B2Mo3 [P4/mbm], single-crystalline, (110) top surface, in-plane current with I ⟂ [001], specularity parameter p = 0 at all surfaces by r²SCAN + a Boltzmann size-effect model (remark: not checked against measurements; its bulk resistivity comes from a calculation that missed its lab check) → resistivity at 295 K for a film thickness of 5 nm 26.5 uOhm cm, resistivity at 295 K for a film thickness of 10 nm 22.7 uOhm cm, resistivity at 295 K for a film thickness of 20 nm 20.8 uOhm cm
Mg [I4/mmm], single-crystalline, (110) top surface, in-plane current with I ⟂ [1-11], specularity parameter p = 0 at all surfaces by r²SCAN + a Boltzmann size-effect model (remark: in this method it relaxed into a higher symmetry; the lattice has imaginary phonons at 295 K in one or more functionals) → resistivity at 295 K for a film thickness of 5 nm 10.1 uOhm cm, resistivity at 295 K for a film thickness of 10 nm 7.15 uOhm cm, resistivity at 295 K for a film thickness of 20 nm 5.36 uOhm cm
TiSi2-type Ge2Ti, top surface (001), transport within that plane at right angles to [110], monocrystalline, completely diffuse boundary scattering, a shortest and c longest lattice parameter by r²SCAN + a Boltzmann size-effect model (remark: not checked against measurements; its bulk resistivity comes from a calculation that missed its lab check) → resistivity at 295 K for a film thickness of 5 nm 22.7 uOhm cm, resistivity at 295 K for a film thickness of 10 nm 18.5 uOhm cm, resistivity at 295 K for a film thickness of 20 nm 16.0 uOhm cm
epsilon-Cu3Sn [Pmmn], top-surface normal (011), J ∥ [100], single crystal, p = 0, b > a setting by r²SCAN + a Boltzmann size-effect model (remark: not checked against measurements; its bulk resistivity comes from a calculation that missed its lab check) → resistivity at 295 K for a film thickness of 5 nm 13.0 uOhm cm, resistivity at 295 K for a film thickness of 10 nm 9.39 uOhm cm, resistivity at 295 K for a film thickness of 20 nm 7.38 uOhm cm
Ag2AlSc [Fm-3m], single-crystalline, (110) top surface, in-plane current with I ⟂ [1-10], specularity parameter p = 0 at all surfaces by r²SCAN + a Boltzmann size-effect model (remark: not checked against measurements; its bulk resistivity comes from a calculation that missed its lab check) → resistivity at 295 K for a film thickness of 5 nm 25.1 uOhm cm, resistivity at 295 K for a film thickness of 10 nm 21.4 uOhm cm, resistivity at 295 K for a film thickness of 20 nm 19.4 uOhm cm
palladosilicide (Pd2Si), single-crystalline, (10-11) top surface, I ∥ [-12-10], specularity parameter p = 0 at all surfaces by r²SCAN + a Boltzmann size-effect model (remark: not checked against measurements; its bulk resistivity comes from a calculation that missed its lab check; the phonons aren't converged) → resistivity at 295 K for a film thickness of 5 nm 49.2 uOhm cm, resistivity at 295 K for a film thickness of 10 nm 37.0 uOhm cm, resistivity at 295 K for a film thickness of 20 nm 30.6 uOhm cm
tetragonal Mo5Si3 [I4/mcm], (001) top surface, current in that plane and perpendicular to [100], single crystal with fully diffuse surfaces by r²SCAN + a Boltzmann size-effect model (remark: not checked against measurements; its bulk resistivity comes from a calculation that missed its lab check) → resistivity at 295 K for a film thickness of 5 nm 52.1 uOhm cm, resistivity at 295 K for a film thickness of 10 nm 45.6 uOhm cm, resistivity at 295 K for a film thickness of 20 nm 42.4 uOhm cm
D019 Al3Y [P63/mmc], (11-20) top surface, current along [0001], single crystal with fully diffuse surfaces by r²SCAN + a Boltzmann size-effect model (remark: not checked against measurements; its bulk resistivity comes from a calculation that missed its lab check) → resistivity at 295 K for a film thickness of 5 nm 14.6 uOhm cm, resistivity at 295 K for a film thickness of 10 nm 12.2 uOhm cm, resistivity at 295 K for a film thickness of 20 nm 10.8 uOhm cm
CPbTi2 MAX phase, single-crystalline, (11-20) top surface, in-plane current with I ⟂ [1-100], specularity parameter p = 0 at all surfaces by r²SCAN + a Boltzmann size-effect model (remark: not checked against measurements; its bulk resistivity comes from a calculation that missed its lab check) → resistivity at 295 K for a film thickness of 5 nm 89.2 uOhm cm, resistivity at 295 K for a film thickness of 10 nm 73.7 uOhm cm, resistivity at 295 K for a film thickness of 20 nm 65.2 uOhm cm
ThCr2Si2-type Ir2Si2Y, single-crystalline, (101) top surface, in-plane current with I ⟂ [010], specularity parameter p = 0 at all surfaces by r²SCAN + a Boltzmann size-effect model (remark: not checked against measurements; its bulk resistivity comes from a calculation that missed its lab check) → resistivity at 295 K for a film thickness of 5 nm 25.0 uOhm cm, resistivity at 295 K for a film thickness of 10 nm 19.3 uOhm cm, resistivity at 295 K for a film thickness of 20 nm 16.2 uOhm cm
Ca2MgPt2 [Immm], (111) top surface, current in that plane and perpendicular to [1-10], single crystal with fully diffuse surfaces by r²SCAN + a Boltzmann size-effect model (remark: not checked against measurements; its bulk resistivity comes from a calculation that missed its lab check) → resistivity at 295 K for a film thickness of 5 nm 31.7 uOhm cm, resistivity at 295 K for a film thickness of 10 nm 22.1 uOhm cm, resistivity at 295 K for a film thickness of 20 nm 16.9 uOhm cm
LuPd2Si2 [I4/mmm], orientation-averaged, single crystal, diffuse surface scattering (p = 0) by r²SCAN + a Boltzmann size-effect model (remark: not checked against measurements; its bulk resistivity comes from a calculation that missed its lab check) → resistivity at 295 K for a film thickness of 5 nm 30.4 uOhm cm, resistivity at 295 K for a film thickness of 10 nm 24.2 uOhm cm, resistivity at 295 K for a film thickness of 20 nm 20.9 uOhm cm, resistivity at 295 K for a film thickness of 50 nm 19.0 uOhm cm
IrLi [P-6m2], single-crystalline, (11-20) top surface, in-plane current with I ⟂ [0001], specularity parameter p = 0 at all surfaces by r²SCAN + a Boltzmann size-effect model (remark: not checked against measurements; its bulk resistivity comes from a calculation that missed its lab check) → resistivity at 295 K for a film thickness of 5 nm 13.3 uOhm cm, resistivity at 295 K for a film thickness of 10 nm 9.71 uOhm cm, resistivity at 295 K for a film thickness of 20 nm 7.94 uOhm cm
AuCu3-type Sn3Y [Pm-3m], single-crystalline, (111) top surface, in-plane current with I ⟂ [10-1], specularity parameter p = 0 at all surfaces by r²SCAN + a Boltzmann size-effect model (remark: not checked against measurements; its bulk resistivity comes from a calculation that missed its lab check; the phonons aren't converged) → resistivity at 295 K for a film thickness of 5 nm 35.8 uOhm cm, resistivity at 295 K for a film thickness of 10 nm 31.8 uOhm cm, resistivity at 295 K for a film thickness of 20 nm 29.8 uOhm cm
V3B2 [P4/mbm], averaged over orientations, single crystal with fully diffuse surfaces by RPBE + a Boltzmann size-effect model (remark: not checked against measurements; its bulk resistivity comes from a calculation that missed its lab check) → resistivity at 295 K for a film thickness of 5 nm 24.9 uOhm cm, resistivity at 295 K for a film thickness of 10 nm 18.1 uOhm cm, resistivity at 295 K for a film thickness of 20 nm 14.5 uOhm cm, resistivity at 295 K for a film thickness of 50 nm 12.2 uOhm cm
PdAl2 [Fm-3m], averaged over orientations, single crystal with fully diffuse surfaces by r²SCAN with spin–orbit coupling + a Boltzmann size-effect model (remark: not checked against measurements; its bulk resistivity comes from a calculation that missed its lab check) → resistivity at 295 K for a film thickness of 5 nm 13.8 uOhm cm, resistivity at 295 K for a film thickness of 10 nm 10.2 uOhm cm, resistivity at 295 K for a film thickness of 20 nm 8.23 uOhm cm, resistivity at 295 K for a film thickness of 50 nm 7.06 uOhm cm